| Crystal | System | Theory | min. d(N–Ta), adsorbate N to surface Ta [Å] |
|---|---|---|---|
| aniline adsorbate on the otherwise clean TaC(100) surface | intact molecule, surface coverage 0.78 nm^-2 | vdW-DF2 | 2.49 |